Computed values

bilayer of GaSe-type Ga2SeTe (Se-Ga-Ga-Te from the bottom) on SnSe2 in AbC AccA stacking, sites labeled bottom to top, uppercase for anions and lowercase for cations, strained to the same lattice parameter; optB86b-vdW (remark: not checked against measurements; rough, as the gap is nearly or fully closed); electrostatic potential step Δφ across the slab (vacuum above minus below): 489.3 mV; frequency of the shearing vibration between rigid layers: 14.0 cm⁻¹; layer-breathing mode (LBM) frequency for rigid layers: 25.5 cm⁻¹
bilayer of PtSSe (S-Pt-Se from the bottom) in AbC AbC stacking, stacking notation starts at the bottom, capitals mark anions; rev-vdW-DF2 (remark: not checked against measurements); electrostatic potential step Δφ across the slab (vacuum above minus below): 1100.8 mV; frequency of the shearing vibration between rigid layers: 28.1 cm⁻¹; layer-breathing mode (LBM) frequency for rigid layers: 27.0 cm⁻¹
bilayer of GaSe-type GaInS2 (S-Ga-In-S from the bottom) on GaSe midway between AbbA BccB and AbbA CaaC stacking, sites labeled bottom to top, uppercase for anions and lowercase for cations, strained to the same lattice parameter; rev-vdW-DF2 (remark: not checked against measurements); electrostatic potential step Δφ across the slab (vacuum above minus below): -335.9 mV
antiparallel bilayer of GaSe-type AlSe on GaSe in AbbA BaaB stacking, sites labeled bottom to top, uppercase for anions and lowercase for cations, strained to the same lattice parameter; rev-vdW-DF2 (remark: not checked against measurements); electrostatic potential step Δφ across the slab (vacuum above minus below): 30.1 mV; frequency of the shearing vibration between rigid layers: 13.5 cm⁻¹; layer-breathing mode (LBM) frequency for rigid layers: 28.2 cm⁻¹
a bilayer of ZrSSe (S-Zr-Se from the bottom) on SnS2 midway between AbC AbC and AbC BcA stacking, sites lettered from the bottom, anions in capitals, strained to a common lattice; optB86b-vdW (remark: not checked against measurements); electrostatic potential step Δφ across the slab (vacuum above minus below): 10.7 mV
ZrSSe (Se-Zr-S from the top) on ZrSe2 halfway between AbC AcB and AbC BaC stacking, sites labeled bottom to top, uppercase for anions and lowercase for cations, strained to the same lattice parameter; HSE06-D3(BJ) on r²SCAN+rVV10 geometries (remark: not checked against measurements); electrostatic potential step Δφ across the slab (vacuum above minus below): -66.8 mV
a bilayer of GaSe-type GaInS2 (S-In-Ga-S from the bottom) on HfSe2 midway between AbC AbbA and AbC BccB stacking, sites lettered from the bottom, anions in capitals, strained to a common lattice; optB86b-vdW (remark: not checked against measurements); electrostatic potential step Δφ across the slab (vacuum above minus below): 327.2 mV
antiparallel bilayer of CdI2-type ZnBr2 on ZrS2 with AbC AcB stacking, sites labeled bottom to top, uppercase for anions and lowercase for cations, strained to the same lattice parameter; HSE06-D3(BJ) on r²SCAN+rVV10 geometries (remark: not checked against measurements); electrostatic potential step Δφ across the slab (vacuum above minus below): 66.6 mV
bilayer of GaSe-type Ga2SeTe (Te-Ga-Ga-Se from the bottom) on ZrSe2 in AbC BaaB stacking, sites labeled bottom to top, uppercase for anions and lowercase for cations, strained to the same lattice parameter; rev-vdW-DF2 (remark: not checked against measurements; rough, as the gap is nearly or fully closed); electrostatic potential step Δφ across the slab (vacuum above minus below): -20.6 mV; frequency of the shearing vibration between rigid layers: 10.5 cm⁻¹; layer-breathing mode (LBM) frequency for rigid layers: 27.0 cm⁻¹
bilayer of GaSe-type Ga2SSe (Se-Ga-Ga-S from the bottom) on ZrS2 in AbC BaaB stacking, sites labeled bottom to top, uppercase for anions and lowercase for cations, strained to the same lattice parameter; optB86b-vdW (remark: not checked against measurements); electrostatic potential step Δφ across the slab (vacuum above minus below): -242.0 mV; frequency of the shearing vibration between rigid layers: 12.3 cm⁻¹; layer-breathing mode (LBM) frequency for rigid layers: 32.3 cm⁻¹
bilayer of HfSSe (Se-Hf-S from the bottom) on GaSe in AbbA AbC stacking, sites labeled bottom to top, uppercase for anions and lowercase for cations, strained to the same lattice parameter; HSE06-D3(BJ) on r²SCAN+rVV10 geometries (remark: not checked against measurements); electrostatic potential step Δφ across the slab (vacuum above minus below): -7.5 mV
bilayer of GaSe-type Ga2SSe (Se-Ga-Ga-S from the bottom) on GaSe midway between AbbA BaaB and AbbA CbbC stacking, sites labeled bottom to top, uppercase for anions and lowercase for cations, strained to the same lattice parameter; rev-vdW-DF2 (remark: not checked against measurements); electrostatic potential step Δφ across the slab (vacuum above minus below): -265.0 mV
two-layer SnSSe on HfSe2 heterostructure in the AbC CaB stacking, with Se-Sn-S sequence from the bottom in the top layer, sites labeled bottom to top, uppercase for anions and lowercase for cations, strained to the same lattice parameter; rev-vdW-DF2 (remark: not checked against measurements); electrostatic potential step Δφ across the slab (vacuum above minus below): -248.3 mV
a bilayer of SnSSe (Se-Sn-S from the bottom) on SnSe2 midway between AbC AcB and AbC BaC stacking, sites lettered from the bottom, anions in capitals, strained to a common lattice; rev-vdW-DF2 (remark: not checked against measurements); electrostatic potential step Δφ across the slab (vacuum above minus below): -327.6 mV
0°-aligned MgBr2-on-GaSe heterobilayer with AbbA-BcA stacking order, sites labeled bottom to top, uppercase for anions and lowercase for cations, strained to the same lattice parameter; rev-vdW-DF2 (remark: not checked against measurements); electrostatic potential step Δφ across the slab (vacuum above minus below): 108.3 mV; frequency of the shearing vibration between rigid layers: 13.3 cm⁻¹; layer-breathing mode (LBM) frequency for rigid layers: 27.9 cm⁻¹
SnSSe-on-GaSe bilayer, AbbA BaC stacked, with the SnSSe layer ordered Se-Sn-S upward, sites labeled bottom to top, uppercase for anions and lowercase for cations, strained to the same lattice parameter; rev-vdW-DF2 (remark: not checked against measurements); electrostatic potential step Δφ across the slab (vacuum above minus below): -431.3 mV; frequency of the shearing vibration between rigid layers: 14.3 cm⁻¹; layer-breathing mode (LBM) frequency for rigid layers: 27.4 cm⁻¹
bilayer of GaSe-type GaInSe2 (Se-In-Ga-Se from the bottom) on ZrSe2 midway between AbC AccA and AbC BaaB stacking, sites labeled bottom to top, uppercase for anions and lowercase for cations, strained to the same lattice parameter; HSE06-D3(BJ) on r²SCAN+rVV10 geometries (remark: not checked against measurements); electrostatic potential step Δφ across the slab (vacuum above minus below): 299.3 mV
antiparallel bilayer of CdI2-type ZnCl2 with AbC AcB stacking, stacking notation starts at the bottom, capitals mark anions; HSE06-D3(BJ) on r²SCAN+rVV10 geometries (remark: not checked against measurements); electrostatic potential step Δφ across the slab (vacuum above minus below): -2.6 mV
monolayer PtSSe on monolayer SnS2, S-Pt-Se from the bottom, in the stacking halfway between AbC AbC and AbC BcA, sites labeled bottom to top, uppercase for anions and lowercase for cations, strained to the same lattice parameter; optB86b-vdW (remark: not checked against measurements); electrostatic potential step Δφ across the slab (vacuum above minus below): 625.9 mV
a parallel bilayer of CdCl2 on ZrSe2 in AbC BcA stacking, sites lettered from the bottom, anions in capitals, strained to a common lattice; rev-vdW-DF2 (remark: not checked against measurements); electrostatic potential step Δφ across the slab (vacuum above minus below): 21.6 mV; frequency of the shearing vibration between rigid layers: 12.7 cm⁻¹; layer-breathing mode (LBM) frequency for rigid layers: 31.0 cm⁻¹
antiparallel bilayer of H-WTe2 on HfS2 in AbC BaB stacking, sites labeled bottom to top, uppercase for anions and lowercase for cations, strained to the same lattice parameter; rev-vdW-DF2 (remark: not checked against measurements; rough, as the gap is nearly or fully closed); electrostatic potential step Δφ across the slab (vacuum above minus below): 429.7 mV; frequency of the shearing vibration between rigid layers: 9.4 cm⁻¹; layer-breathing mode (LBM) frequency for rigid layers: 26.5 cm⁻¹
a bilayer of GaSe-type Ga2SSe (S-Ga-Ga-Se from the bottom) midway between AbbA BccB and AbbA CaaC stacking, sites lettered from the bottom, anions in capitals; optB86b-vdW (remark: not checked against measurements); electrostatic potential step Δφ across the slab (vacuum above minus below): 503.5 mV
antiparallel bilayer of CdI2-structured ZnBr2 atop GaSe in the AbbA BaC stacking order, sites labeled bottom to top, uppercase for anions and lowercase for cations, strained to the same lattice parameter; rev-vdW-DF2 (remark: not checked against measurements); electrostatic potential step Δφ across the slab (vacuum above minus below): 65.1 mV; frequency of the shearing vibration between rigid layers: 12.7 cm⁻¹; layer-breathing mode (LBM) frequency for rigid layers: 26.8 cm⁻¹